Computed values

According to r2SCAN+rVV10, La2U2Se7 in Imm2 has a U–Se nearest-neighbor distance of 2.80 Å and a La–Se nearest-neighbor distance of 2.92 Å.
According to r2SCAN+rVV10, BaLaMn2Se5 in P4/mmm has a magnetization M of 0.0 μ_B/atom.
At the r2SCAN level, Ta4GaC3 in P63/mmc shows an abs. cross section per particle volume (small sphere in water, 400–700 nm) of 11 μm²/μm³ and an abs. cross section per particle volume (small sphere in water, 700–1350 nm) of 3.8 μm²/μm³.
According to r2SCAN, Cr3NiB2 in Fmm2 has a volume of 9 Å³/atom.
At the r2SCAN level, Ca2ZrNbN4 in P2/m shows a modulus of elasticity in shear of 143 GPa, a tensile modulus of 342 GPa, a Poisson's ratio (μ) of 0.20, a calculated density of 5.26 g/cm3, an incompressibility K of 190 GPa and a universal elastic anisotropy index of 0.05.
At the r2SCAN level, La2MnPt3Sb4 in P-4m2 shows a maximum spin moment within an atomic sphere of 3.92 μ_B.
According to r2SCAN, La2Zn17 in R-3m has a B_0 of 88 GPa.
According to r2SCAN, Ni4AgZn5 in P4/mmm has a Ni–Zn nearest-neighbor distance of 2.48 Å and a distance between nearest silver atoms of 2.72 Å.